{"formula": "Sr3RhCmO6", "sg": "R-3c", "xc": "r²SCAN", "density-of-states mass of conduction electrons [mₑ]": 13, "300 K effective density of conduction-band states NC [cm^-3]": 1.1e+21, "energy separation to the next conduction band of the same spin [eV]": 0.00, "effective mass of holes [mₑ]": 3.4, "mdh* [mₑ]": 3.0, "valence band effective density of states Nv at 300 K [cm^-3]": 1.3e+20}
{"formula": "orthorhombic Ac4N2S3", "sg": "Pnnm, #58", "xc": "r²SCAN+rVV10", "n(S 3p) per atom summed over filled states": 4.5, "centre of gravity of the occupied S 3p states with respect to the top of the valence band [eV]": -2.42}